1. monoclinic MgAg4 (#11): r²SCAN+rVV10 volume 17 Å³ per atom